| crystal | symmetry | theory | remark | formation energy per atom [eV/atom] | measured |
|---|---|---|---|---|---|
| orthorhombic C1 N3 Ta2 W2 | Fmm2, no. 42 | GGA-PBE | - | -0.7 | - |
| monoclinic ordered Ta0.25Nb0.75P | C2, no. 5 | GGA-PBEsol | - | -1.1 | - |
| monoclinic ordered Sn0.5Si0.5O2 | P21, no. 4 | PBE+D3(BJ) | - | -2.1 | - |
| trigonal Al1 Ga3 N6 Sc2 | P3m1, no. 156 | GGA-PBEsol | - | -1.0 | - |
| Mg5ZnO6 | Cmmm | LAK | doubtful: it includes the strain energy of another functional's geometry | -2.8 | - |
| cubic ordered InSb0.75As0.25 | P-43m, no. 215 | GGA-PBEsol | doubtful: it includes the strain energy of another functional's geometry | -0.1 | - |
| trigonal C4 Ge2 Si5 Sn1 | P3m1, no. 156 | AM05 | doubtful: it includes the strain energy of another functional's geometry | 0.3 | - |
| hexagonal Mo1 Rh1 | P-6m2, no. 187 | PET-OMat-S (machine-learned potential) | - | -0.1 | - |
| orthorhombic Mo1 P2 Ti1 | Imm2, no. 44 | r²SCAN | - | -1.0 | - |
| hexagonal Ir1 Mn3 | P63/mmc, no. 194 | PBE+rVV10L | doubtful: it includes the strain energy of another functional's geometry | -0.2 | - |
| rhombohedral ordered Sr0.5Ca0.5Br2 | R-3m, no. 166 | rev-vdW-DF2 | - | -2.3 | - |
| wurtzite AlN | P63mc | SCAN | doubtful: it includes the strain energy of another functional's geometry | -1.7 | formation enthalpy -76.1 kcal/mol, or -1.65 eV/atom (298 K, dissociation pressure) |
| Pb2HfTiO6 | P4/mmm | BLYP | doubtful: it includes the strain energy of another functional's geometry | -2.5 | - |
| hexagonal Li1 Ta1 Zr1 | P63/mmc, no. 194 | r²SCAN+D3(BJ) | - | 0.4 | - |
| tetragonal ordered Mg0.6Zn0.4O | I4/mmm, no. 139 | r²SCAN+D3(BJ)-ATM | - | -2.4 | - |
| trigonal Co2 Mn1 | P-3m1, no. 164 | PET-OMat-S (machine-learned potential) | - | 0.1 | - |
| tetragonal Co1 Fe1 Mn1 Ni5 | P4/mmm, no. 123 | r²SCAN | doubtful: it includes the strain energy of another functional's geometry | 0.0 | - |
| tetragonal Ba1 Ca1 Mo1 O8 W1 | I-4, no. 82 | r²SCAN | doubtful: it includes the strain energy of another functional's geometry | -2.8 | - |
| monoclinic Al5 As3 Ga1 Sb3 | Pm, no. 6 | GGA-PBE | doubtful: it includes the strain energy of another functional's geometry | -0.3 | - |
| tetragonal Ag3 Cu1 Hf2 Sc2 | I4mm, no. 107 | rev-vdW-DF2 | - | -0.1 | - |
| monoclinic Ca1 Cd1 Mg1 O3 | C2/m, no. 12 | rSCAN | doubtful: it includes the strain energy of another functional's geometry | -2.4 | - |
| Bi3Sb3Se2STe6 | Cm | MACE-MPA-0+D3(BJ) (machine-learned potential) | - | -0.3 | - |
| hexagonal Be2 Br1 N2 Y1 | P-6m2, no. 187 | GGA-PBE | - | -0.8 | - |
| rhombohedral Bi2 Ge1 Te4 | R3m, no. 160 | r²SCAN | doubtful: it includes the strain energy of another functional's geometry | -0.2 | Bi2 Ge1 Te4 (R-3m): formation enthalpy -0.169 eV/atom |
| VSnS2Se2 | Pm | PBE+D3(BJ) | - | -0.5 | - |
| cubic Ag3 Hg1 Li12 | Pm-3m, no. 221 | PW91 | - | -0.2 | - |
| monoclinic Ge1 Ni2 Ru2 Si2 Sn1 | Pm, no. 6 | GGA-PBE | - | -0.3 | - |
| Al2Ga2PAs2Sb | P2 | GGA-PBEsol | - | -0.3 | - |
| In6C3Te2S | Cm | revPBE+D3(BJ) | - | 0.4 | - |
| rhombohedral ordered Sn0.25Ge0.75 | R3m, no. 160 | LDA | doubtful: it includes the strain energy of another functional's geometry | 0.1 | - |
| monoclinic B1 N2 Na3 | P21/c, no. 14 | PBE+D3(BJ) | doubtful: it includes the strain energy of another functional's geometry | -0.6 | - |
| tetragonal As1 Co1 Li1 | P4/nmm, no. 129 | GGA-PBE | - | -0.5 | - |